DFT results

BaPt2SnAs [P21/m] was studied in DFT (r2SCAN), where its electric field gradient Vzz at As equals -9.98 ×10²¹ V/m², its As quadrupolar asymmetry parameter ηQ equals 0.33, its magnitude of the As quadrupole coupling constant equals 75.0 MHz and its highest As NQR frequency equals 38.2 MHz.
Within DFT (r2SCAN), HgRu2Ce6 [C2/m] is found to have a density of states at the Fermi level of 1.58 per eV per atom.
Within DFT (r2SCAN), C15H13N3 [P-1] is found to have a band gap Eg neglecting spin-orbit coupling (r2SCAN) of 3.15 eV.
Within r2SCAN+rVV10, Fr2ScTe3 [Cmcm] is found to have a reflection dip wavelength λ_dip of 570 nm and a reflectance R(λ_dip) of 16 %.